{"formula": "YCuTe2", "sg": "P3m1", "xc": "PET-OMAD-S (machine-learned potential)", "remark": "without LO-TO splitting", "maximum zone-center phonon frequency (no LO-TO splitting) [cm-1]": 184}
{"formula": "Ba2AgAs", "sg": "Fm-3m", "xc": "r²SCAN", "formation energy per atom [eV/atom]": -0.9}
{"formula": "Pb2CaAsBr2Cl", "sg": "P4/mmm", "xc": "LDA", "second-order elastic constant C33 [GPa]": 99.15, "second-order elastic constant C44 [GPa]": 10.91, "isotropic Poisson ratio (VRH)": 0.315, "longitudinal wave speed c_L in a polycrystal [km/s]": 3.396, "v_t (polycrystal) [km/s]": 1.764, "Debye characteristic temperature from elastic data [K]": 190.6}
{"formula": "In4AuSb2As3", "sg": "Imm2", "xc": "BEEF-vdW", "mean density of states in a window of roughly ±0.4 eV centred on E_F [states/eV per atom]": 0.441, "mixing energy relative to In4AuSb5 and In4AuAs5 in the Imm2 structure [meV per atom]": 1.932}
{"formula": "TiV2Au", "sg": "F-43m", "xc": "GGA-PBEsol", "volume per atom [Å³/atom]": 15}
{"formula": "ordered Sn0.25Ge0.75", "sg": "R3m", "case": "(0001) in-plane biaxial strain of +1%", "xc": "GFN1-xTB (tight binding)", "volume per atom [Å³/atom]": 27}
{"formula": "LiBaGaSb2", "sg": "I-4m2", "xc": "MACE-MPA-0 (machine-learned potential)", "remark": "without LO-TO splitting", "maximum zone-center phonon frequency (no LO-TO splitting) [cm-1]": 300}
{"formula": "Ba3Al2MoO9", "sg": "P-3m1", "case": "under 4 GPa", "xc": "B3LYP+SOC", "calculated lowest direct bandgap [eV]": 3.528}
{"formula": "LiRhTe2", "sg": "R-3m", "xc": "GGA-PBEsol", "remark": "without LO-TO splitting", "maximum zone-center phonon frequency (no LO-TO splitting) [cm-1]": 202}
{"formula": "Sc3Li2Zn", "sg": "P4/mmm", "xc": "HSE06", "mean density of states in a window of roughly ±0.2 eV centred on E_F [states/eV per atom]": 0.750, "Hill shear modulus [GPa]": 27.84, "aggregate Young's modulus Y (VRH) [GPa]": 69.50, "second-order elastic constant C11 [GPa]": 79.55, "second-order elastic constant C12 [GPa]": 33.47, "second-order elastic constant C13 [GPa]": 34.21}
{"formula": "Mg2Hf4CN", "sg": "P-3m1", "xc": "MACE-MPA-0 (machine-learned potential)", "Hill shear modulus [GPa]": 30.03, "aggregate Young's modulus Y (VRH) [GPa]": 80.87, "second-order elastic constant C11 [GPa]": 155.6, "second-order elastic constant C12 [GPa]": 82.15, "second-order elastic constant C13 [GPa]": 43.55, "second-order elastic constant C33 [GPa]": 146.9}
{"formula": "Ba2MgS3", "sg": "P-3m1", "xc": "r2SCAN0+SOC", "calculated band-gap energy [eV]": 3.8}
{"formula": "ordered AgInZrTe1.5Se1.5", "sg": "Pm", "xc": "r²SCAN", "D_calc [g/cm^3]": 6.092, "average nearest-neighbor distance [angstrom]": 2.810, "unit-cell parameter a [angstrom]": 8.952, "lattice parameter b [angstrom]": 4.098, "cell length c [angstrom]": 9.700, "conventional unit cell angle β [degrees]": 107.2}
{"formula": "Pb5SnS4Se2", "sg": "P-3m1", "xc": "r²SCAN", "remark": "without LO-TO splitting", "maximum zone-center phonon frequency (no LO-TO splitting) [cm-1]": 228}
{"formula": "AlSiS", "sg": "R-3m", "xc": "r2SCAN+D3(BJ)", "calculated lowest direct bandgap [eV]": 1.941}
{"formula": "BaSe2S", "sg": "P-421m", "xc": "PBEsol+D3", "remark": "without LO-TO splitting", "maximum zone-center phonon frequency (no LO-TO splitting) [cm-1]": 357}
{"formula": "Mg5CdTeS2Se3", "sg": "Pmm2", "xc": "GGA-PBEsol", "reciprocal of the direction-averaged inverse hole effective mass [m₀]": 0.371, "Hill shear modulus [GPa]": 40.85, "aggregate Young's modulus Y (VRH) [GPa]": 101.5, "highest phonon frequency at q = 0 for the cell used in the calculation [cm-1]": 321.4, "mixing energy relative to Mg5CdS3Se3 and Mg5CdTe3Se3 in the Pmm2 structure [meV per atom]": 21.70, "isotropic Poisson ratio (VRH)": 0.243}
{"formula": "Na2SrOsO6", "sg": "Fm-3m", "xc": "r²SCAN", "formation energy per atom [eV/atom]": -1.6}
{"formula": "TiNbMg", "sg": "Imm2", "xc": "GGA-PBEsol", "remark": "without LO-TO splitting", "maximum zone-center phonon frequency (no LO-TO splitting) [cm-1]": 297}
{"formula": "VTe2", "sg": "P-3m1", "xc": "HISS", "largest atomic spin magnetic moment [μB]": 2.037}
{"formula": "MgZnGe2As4", "sg": "Pc", "xc": "r²SCAN", "lowest Γ-point phonon frequency excluding acoustic modes (imaginary reported as negative) [cm-1]": 54.95}
{"formula": "TaZrSi4", "sg": "Cm", "xc": "rev-vdW-DF2", "mean density of states in a window of roughly ±0.2 eV centred on E_F [states/eV per atom]": 0.470}
{"formula": "MgInCl3", "sg": "Pm-3m", "xc": "GGA-PBEsol", "remark": "without LO-TO splitting", "maximum zone-center phonon frequency (no LO-TO splitting) [cm-1]": 303}
{"formula": "BaMnWO6", "sg": "P312", "xc": "r²SCAN", "reciprocal of the direction-averaged inverse hole effective mass [m₀]": 1.933, "largest atomic spin magnetic moment [μB]": 2.652}
{"formula": "TaTiMo2", "sg": "C2/m", "xc": "GGA-PBEsol", "formation energy per atom [eV/atom]": -0.1}
{"formula": "Sr3Al2As3P", "sg": "C2", "case": "-2.4% uniaxial strain along [100]", "xc": "BEEF-vdW", "volume per atom [Å³/atom]": 27}
{"formula": "Ba2ScRuO6", "sg": "Fm-3m", "xc": "r2SCAN+SOC", "remark": "not the ground state", "total magnetic moment per atom [μB per atom]": 0.3}
{"formula": "YPt2NiB", "sg": "P4/mmm", "xc": "HSE06", "remark": "without LO-TO splitting", "maximum zone-center phonon frequency (no LO-TO splitting) [cm-1]": 470}
{"formula": "CaSrBiAsO6", "sg": "R3", "xc": "r²SCAN", "reciprocal of the direction-averaged inverse hole effective mass [m₀]": 1.376}
{"formula": "Y5LaN6", "sg": "C2/m", "xc": "r²SCAN", "calculated band-gap energy [eV]": 0.6}
{"formula": "Ge3Ga3Sb3SeS2", "sg": "P31m", "case": "+1% [11-20] uniaxial strain", "xc": "rVV10", "lowest Γ-point phonon frequency excluding acoustic modes (imaginary reported as negative) [cm-1]": 50.67}
{"formula": "BeHg2ZnTe4", "sg": "R3m", "case": "(10-10) in-plane biaxial strain of +2.4%", "xc": "GGA-PBEsol", "volume per atom [Å³/atom]": 30}